DFT results

compound & space group & system & theory & remark & result & experimental value \\
\hline
monoclinic Mg3Se2Te (010) surface & Cc & t_film = 13.0 Å & HISS & - & computed smallest direct gap 3.789 eV & - \\
tetragonal HfPd4Zn5 (101) surface & P4/mmm & t_film = 6.0 Å & r²SCAN & - & work function 4.28 eV & - \\
tetragonal TiCrGa6 & P4/mmm & - & PBEsol & - & density of states within about 0.4 eV of the Fermi energy 0.400 states/eV per atom; degree of spin polarisation around EF 3.48 %; largest local magnetic moment (spin contribution) 1.908 Bohr magnetons & - \\
trigonal FeCo7Pd4 & P3m1 & substitutional Zn on the Co site (Zn_Co) (site 1 of 7), x_Zn = 3.57% & PBEsol & - & lattice parameter a 2.606 Å; c-axis length 24.76 Å; mean distance between the dopant and its 12 nearest neighbours 2.577 Å; relative change in volume per atom 0.433 % & - \\
monoclinic GaB3N2P2 & Cm & - & r²SCAN & - & density of states within about 0.4 eV of the Fermi energy 0.105 states/eV per atom & - \\
orthorhombic Cs2CuNbS4 & Fddd & - & HSE06 & - & D_calc 3.580 g/cc; ⟨dNN⟩ 2.622 Å; lattice parameter a 5.631 Å; lattice parameter b 14.37 Å; c-axis length 25.24 Å; mean bond length at the Cu site for 4-fold coordination 2.351 Å & - \\
monoclinic TaSnSSe3 & Pm & isolated sheet, number of layers: 2 & LDA & - & density of states within about 0.2 eV of the Fermi energy 0.402 states/eV per atom & - \\
Nb4MoSi3 & C2/c & - & r²SCAN & - & density of states within about 0.4 eV of the Fermi energy 0.554 states/eV per atom & - \\
cubic BaNbO3 & - & substitutional W on the Nb site (W_Nb), 1 out of 7 & PBEsol & - & density of states within about 0.4 eV of the Fermi energy 0.253 states/eV per atom & - \\
hexagonal Mg3Y2Cu & P63/mmc & - & vdW-DF & - & computed E_gap 0.00 eV & - \\
In4GaAs4Sb & Imm2 & (010) surface, 8.6 Å film & r²SCAN & - & conduction band minimum below the vacuum level 3.97 eV & - \\
trigonal Hg3SeTe2 & P3m1 & substitutional I on the Te site (I_Te) (site 3 of 4), 1 out of 16 & HSE06 & doubtful: it includes the strain energy of another functional's geometry & ΔE_sub -0.12 eV & - \\
hexagonal ZrPo (10-10) surface & P63/mmc & t_film = 16.3 Å & BLYP & doubtful: it includes the strain energy of another functional's geometry & specific surface energy 0.24 J/m^2 & - \\
rhombohedral MnGa & R-3m & - & r2SCAN+rVV10 & - & density of states within about 0.4 eV of the Fermi energy 0.575 states/eV per atom; degree of spin polarisation around EF -34.56 %; largest local magnetic moment (spin contribution) 3.331 Bohr magnetons & - \\
monoclinic Ta5Co (100) surface & C2/m & t_film = 14.4 Å & PBEsol & - & specific surface energy 3.17 J/m^2 & - \\
Zr3S5Te & P31m & - & MGGAC & - & mh* (harmonic average over directions) 0.479 m0 & - \\
BaPd2Au & R-3m & - & r2SCAN+SOC & - & volume 24.6 Å3/atom & - \\
tetragonal Ca2ZrPd9 & P4/mmm & neutral Zr on the Ca site (Zr_Ca), 24-atom supercell, elemental reference states & PET-OMat-S (machine-learned potential) & - & formation energy E_f -1.43 eV & - \\
monoclinic Cu3AgZn2Ge2Se8 & C2 & - & PBE0 & doubtful: it includes the strain energy of another functional's geometry & ΔH_mix relative to Ag2ZnGeSe4 (I-42m) and Cu2ZnGeSe4 (I-42m) 7.610 meV atom⁻¹ & - \\
rock-salt SrS (001) surface & Fm-3m & t_film = 14.9 Å & HSE06 & - & computed smallest direct gap 3.500 eV & bulk SrS (NaCl structure, Fm-3m): smallest direct gap 4.83 eV (2 K, at X) \\
Cd7ZnTe8 & P3m1 & - & optB88-vdW & - & computed largest Eg near the Fermi energy 0.573 eV; computed energy gap between occupied and unoccupied states 0.573 eV & - \\
rhombohedral Sc2Ru3Ni & R-3m & - & OFR2 & - & density of states within about 0.4 eV of the Fermi energy 0.834 states/eV per atom & - \\
trigonal CuAs2Se & P3m1 & isolated sheet, 1L nanosheet & r²SCAN & doubtful: it includes the strain energy of another functional's geometry & ΔHf 0.01 eV atom⁻¹ & - \\
rhombohedral CsLi2BiBr6 & R-3 & substitutional Pd on the Li site (Pd_Li), 1 out of 6 & HSE06 & - & computed energy gap between occupied and unoccupied states 2.479 eV; net μ_spin per cell 1 Bohr magnetons; largest local magnetic moment (spin contribution) 0.721 Bohr magnetons & - \\